Calculations on the Sr-Sc-Rh-Sn compound Sr2ScRh4Sn3 in P-4m2, tetragonal with DFT-r2SCAN yield a plasma frequency of 3.08 eV, a rms Fermi velocity of 4.19 ×10⁵ m/s, a resistivity times mean free path of 22.3 ×10⁻¹⁶ Ω m², a lowest plasma frequency of 2.45 eV, a highest plasma frequency of 3.35 eV and a resistivity times mean free path along best axis of 18.7 ×10⁻¹⁶ Ω m².
Calculations on the lanthanum cobalt carbide La2CoC4 in Ibam, orthorhombic with DFT-r2SCAN yield a plasma frequency of 2.06 eV, a rms Fermi velocity of 3.15 ×10⁵ m/s, a resistivity times mean free path of 39.1 ×10⁻¹⁶ Ω m², a lowest plasma frequency of 1.82 eV, a highest plasma frequency of 2.41 eV and a resistivity times mean free path along best axis of 29.1 ×10⁻¹⁶ Ω m².
Calculations on Sr3NbO6 in P21/c with DFT-r2SCAN yield a plasma frequency of 0.55 eV, a rms Fermi velocity of 0.84 ×10⁵ m/s, a resistivity times mean free path of 160 ×10⁻¹⁶ Ω m², a lowest plasma frequency of 0.42 eV, a highest plasma frequency of 0.67 eV and a resistivity times mean free path along best axis of 121 ×10⁻¹⁶ Ω m².
With DFT-r2SCAN, we obtain for the protactinium zinc silicide Pa2ZnSi3 in P-6m2, hexagonal a plasma frequency of 2.74 eV, a rms Fermi velocity of 2.38 ×10⁵ m/s, a resistivity times mean free path of 17.0 ×10⁻¹⁶ Ω m², a lowest plasma frequency of 2.20 eV, a highest plasma frequency of 2.97 eV and a resistivity times mean free path along best axis of 14.8 ×10⁻¹⁶ Ω m².
Calculations on the Y-Au-Zn compound Y2Au2Zn in P4/mbm, tetragonal with DFT-r2SCAN yield a plasma frequency of 4.45 eV, a rms Fermi velocity of 4.56 ×10⁵ m/s, a resistivity times mean free path of 12.5 ×10⁻¹⁶ Ω m², a lowest plasma frequency of 3.97 eV, a highest plasma frequency of 5.29 eV and a resistivity times mean free path along best axis of 7.92 ×10⁻¹⁶ Ω m².
Calculations on the Ce-Ru-In compound CeRuIn2 in Cmcm, orthorhombic with DFT-r2SCAN yield a plasma frequency of 2.28 eV, a rms Fermi velocity of 2.92 ×10⁵ m/s, a resistivity times mean free path of 29.3 ×10⁻¹⁶ Ω m², a lowest plasma frequency of 1.73 eV, a highest plasma frequency of 2.60 eV and a resistivity times mean free path along best axis of 22.6 ×10⁻¹⁶ Ω m².
Calculations on the lanthanum magnesium silicide LaMg6Si2 in P4/mmm, tetragonal with DFT-r2SCAN yield a plasma frequency of 3.62 eV, a rms Fermi velocity of 6.44 ×10⁵ m/s, a resistivity times mean free path of 26.6 ×10⁻¹⁶ Ω m², a lowest plasma frequency of 3.57 eV, a highest plasma frequency of 3.72 eV and a resistivity times mean free path along best axis of 24.0 ×10⁻¹⁶ Ω m².
With DFT-r2SCAN, we obtain for the zirconium thallium sulfide Zr3TlS in Cmcm, orthorhombic a plasma frequency of 3.09 eV, a rms Fermi velocity of 3.50 ×10⁵ m/s, a resistivity times mean free path of 18.9 ×10⁻¹⁶ Ω m², a lowest plasma frequency of 2.36 eV, a highest plasma frequency of 4.08 eV and a resistivity times mean free path along best axis of 11.7 ×10⁻¹⁶ Ω m².
With DFT-r2SCAN, we obtain for the lanthanum ruthenium rhodium boride La2RuRh4B4 in Fmmm, orthorhombic a plasma frequency of 2.68 eV, a rms Fermi velocity of 5.24 ×10⁵ m/s, a resistivity times mean free path of 37.9 ×10⁻¹⁶ Ω m², a lowest plasma frequency of 2.36 eV, a highest plasma frequency of 3.07 eV and a resistivity times mean free path along best axis of 28.0 ×10⁻¹⁶ Ω m².
Calculations on the Sr-Ca-Ag compound SrCaAg in Pnma, orthorhombic with DFT-r2SCAN yield a plasma frequency of 2.98 eV, a rms Fermi velocity of 4.05 ×10⁵ m/s, a resistivity times mean free path of 23.8 ×10⁻¹⁶ Ω m², a lowest plasma frequency of 2.60 eV, a highest plasma frequency of 3.35 eV and a resistivity times mean free path along best axis of 20.3 ×10⁻¹⁶ Ω m².
Calculations on Sr4Cu in Pm-3m with DFT-r2SCAN yield a plasma frequency of 3.12 eV, a rms Fermi velocity of 4.71 ×10⁵ m/s, a resistivity times mean free path of 25.4 ×10⁻¹⁶ Ω m² and a spin polarisation of current of 9 %.
Calculations on CoSn2 in C2/m with DFT-r2SCAN yield a plasma frequency of 4.61 eV, a rms Fermi velocity of 6.31 ×10⁵ m/s, a resistivity times mean free path of 17.4 ×10⁻¹⁶ Ω m², a lowest plasma frequency of 3.65 eV, a highest plasma frequency of 5.32 eV and a resistivity times mean free path along best axis of 11.7 ×10⁻¹⁶ Ω m².
Calculations on the molybdenum zinc carbide Mo3Zn3C in Fd-3m, cubic with DFT-r2SCAN yield a plasma frequency of 1.17 eV, a rms Fermi velocity of 2.65 ×10⁵ m/s and a resistivity times mean free path of 98.4 ×10⁻¹⁶ Ω m².
Calculations on the calcium magnesium iridium silicide Ca2MgIr3Si4 in P-4m2, tetragonal with DFT-r2SCAN yield a plasma frequency of 4.32 eV, a rms Fermi velocity of 4.91 ×10⁵ m/s, a resistivity times mean free path of 14.0 ×10⁻¹⁶ Ω m², a lowest plasma frequency of 2.97 eV, a highest plasma frequency of 4.85 eV and a resistivity times mean free path along best axis of 11.1 ×10⁻¹⁶ Ω m².
With DFT-r2SCAN, we obtain for the Y-Pd-Al compound Y3Pd5Al in Imma, orthorhombic a plasma frequency of 3.26 eV, a rms Fermi velocity of 3.80 ×10⁵ m/s, a resistivity times mean free path of 19.2 ×10⁻¹⁶ Ω m², a lowest plasma frequency of 3.00 eV, a highest plasma frequency of 3.62 eV and a resistivity times mean free path along best axis of 15.8 ×10⁻¹⁶ Ω m².
With DFT-r2SCAN, we obtain for the Cu-Zn-Al compound Cu5Zn2Al2 in C2/m, monoclinic a plasma frequency of 7.70 eV, a rms Fermi velocity of 11.8 ×10⁵ m/s, a resistivity times mean free path of 10.3 ×10⁻¹⁶ Ω m², a lowest plasma frequency of 6.68 eV, a highest plasma frequency of 8.29 eV and a resistivity times mean free path along best axis of 9.09 ×10⁻¹⁶ Ω m².